Q: What does MACE-MPA-0 (machine-learned potential) give for Al2BaIn6 [P4/mmm] (remark: doubtful: it relaxed to a cell whose proportions differ from the given one's by over 8%)?
A: The formation energy is -0.1 eV per atom.

Task: estimate the DFT (r2SCAN) result for Ir3Ni [Fmmm].
Answer: lattice parameter along the a axis 5.321 Å, b-axis length 5.323 Å, c lattice constant 7.598 Å, density 19.61 g/cm^3, mean distance to the closest neighbouring atom 2.660 Å and mean interatomic distance between nickel and its 12 nearest neighbouring atoms 2.669 Å

Q: What does hybrid DFT (HSE06) give for CrB-type manganese monoboride?
A: The near-Fermi-level density of states (DOS, window half-width ≈ 0.4 eV) is 0.264 states/eV per atom, the spin polarisation in the vicinity of the Fermi level is -22.44 % and the largest atomic spin magnetic moment is 3.174 μ_B.

Task: estimate the DFT-PBEsol result for AuMg3Pd2Sc3 [P-62m].
Answer: lowest zone-center optical phonon frequency (negative if imaginary) 77.89 cm⁻¹

Task: estimate the r2SCAN+SOC result for Ag2Au2La(100) surface [I4/mmm] (6.0-Å-thick slab) (remark: doubtful: it includes the strain energy of another functional's geometry).
Answer: surface energy 1.1 J/m²

Task: estimate the hybrid DFT (HSE06) result for the (110) surface of MgCo5Ga4 [P4/mmm] (4.1 Å film).
Answer: near-Fermi-level density of states (DOS, window half-width ≈ 0.2 eV) 0.244 states/eV per atom, spin polarisation in the vicinity of the Fermi level 57.92 % and largest atomic spin magnetic moment 1.876 μ_B

Q: What does DFT-PBEsol give for Mo_Cu in stannite Cu2HgSiTe4 [I-42m] (1 of 8 replaced) (remark: doubtful)?
A: The energy of substitution is 2.8 eV.

Task: estimate the MACE-MPA-0 (machine-learned potential) result for Co3Fe2Ni2 [C2/m].
Answer: lowest zone-center optical phonon frequency (negative if imaginary) 139.4 cm⁻¹

Q: What does HSEsol give for ordered In0.8Ga0.2P(100) surface [I-4m2] (4.1-Å-thick slab)?
A: The ionisation energy is 5.8 eV.

Q: What does DFT (r2SCAN) give for Se_S (site 2 of 2) in As3La8PS4 [R-3m] (1 of 8 replaced)?
A: The lattice parameter along the a axis is 8.569 Å, the c lattice constant is 20.86 Å, the ⟨d_NN⟩ (dopant site, 6-fold coordination) is 3.066 Å and the change in average atomic volume is 0.704 %.

Q: What does DFT (r2SCAN) give for Pt_Au (10-fold site) in Au2Cu2Sn [I4mm] (1 of 10 replaced)?
A: The lattice parameter along the a axis is 3.389 Å, the c lattice constant is 14.20 Å, the ⟨d_NN⟩ (dopant site, 10-fold coordination) is 2.692 Å and the change in average atomic volume is -0.854 %.

Task: estimate the SevenNet-l3i5 (machine-learned potential) result for BCaCo2P [I4mm].
Answer: volume per atom 14 Å³ per atom

Task: estimate the DFT-PBEsol result for ordered W1.5Mo0.5TaAl [Pm].
Answer: formation energy -0.2 eV per atom

Q: What does r2SCAN+SOC give for a neutral C interstitial in Hf5Ge3N [P63/mcm] (36-atom cell)?
A: The near-Fermi-level density of states (DOS, window half-width ≈ 0.4 eV) is 0.354 states/eV per atom.

Q: What does hybrid DFT (HSE06) give for Ir_Rh in BiInRh [F-43m] (1 of 8 replaced)?
A: The energy of substitution is 0.7 eV.

Task: estimate the r2SCAN+D4 result for AuCs2CuI6(100) surface [I4/mmm] (16.1-Å-thick slab).
Answer: computed E_g 1.0 eV

Task: estimate the OFR2 result for a (110) film of Nb5Pd4As4 (about 7 Å thick, with Au for the outermost Pd).
Answer: computed E_g 0.0 eV

Q: What does DFT (r2SCAN) give for Cr4AgZnTe2Se6 [R3m]?
A: The near-Fermi-level density of states (DOS, window half-width ≈ 0.4 eV) is 0.286 states/eV per atom, the spin polarisation in the vicinity of the Fermi level is 41.92 %, the largest atomic spin magnetic moment is 3.115 μ_B and the ΔH_mix relative to Cr4AgZnTe8 (F-43m) and Cr4AgZnSe8 (F-43m) is 16.43 meV/atom.

Q: What does DFT (r2SCAN) give for Cr_Cu in anti-ReO3 copper nitride (with 8.33% chromium)?
A: The net μ_spin per cell is 4.952 μ_B.

Q: What does hybrid DFT (HSE06) give for MoN3Y [Pmc21]?
A: The volume per atom is 13 Å³ per atom.

Task: estimate the r2SCAN+SOC result for yttrium-site manganese in rhombohedral ScY₃O₆ [R-3] (doped with 16.7% manganese).
Answer: net μ_spin per cell 3.999 μ_B, largest atomic spin magnetic moment 3.720 μ_B and magnitude of the largest atomic orbital magnetic moment 0.016 μ_B

Task: estimate the r2SCAN+D3(BJ)-ATM result for InGaSeTe [P3m1].
Answer: formation energy -0.5 eV per atom

Q: What does r2SCAN+D3(BJ) give for AlInTe3 [R3m]?
A: The computed E_g is 0.0 eV.

Task: estimate the r2SCAN+rVV10 result for Ag substituting for Cu (site 2 of 3) in gamma-CuMoO4 [P-1] (1 in 6).
Answer: net μ_spin per cell 4 μ_B and largest atomic spin magnetic moment 0.688 μ_B